Simulation summary

## silanol-terminated SiO2 (α-cristobalite, (101) face) with 4.9 single ≡Si–OH sites per nm², surface O atom (bonded to Si, and to Si of the adsorbate; 0.3 Å below the adsorbate-free surface's top heavy atom) beside the adsorbed product of the step O-SiH2Me* + O3 → O-SiHMe(OOOH)* (earlier: SiH3Me binds at O-H and loses H as H2), θ = 0.61 nm⁻²
r2SCAN ΔSCF on r2SCAN+rVV10 geometries results
remark: its lab check passed, but had no case like this; the product may have lower forms
O 1s binding energy (referenced to the vacuum level of the adsorbate-free surface, calibrated to one measured line): 537.86 eV
O 1s CLS relative to the substrate component: -0.11 eV
initial-state component of the O 1s binding energy shift with respect to the substrate line: -0.06 eV
final-state relaxation term in BE(O 1s) − BE(substrate O 1s): -0.05 eV

## hydroxylated monoclinic HfO2(001), with 7.6 bridging OH per nm², O atom (bonded to O and Hf of the surface; accepting an H bond from O) of adsorbed atomic O, coverage 0.95 per nm²
PBEsol ΔSCF on r2SCAN+rVV10 geometries results
remark: its lab check passed, but had no case like this; less sure, as electrons probably drifted into a level that the hole pulls down
O 1s binding energy (referenced to the vacuum level of the adsorbate-free surface, calibrated to one measured line): 536.81 eV
O 1s CLS relative to the substrate component: 1.40 eV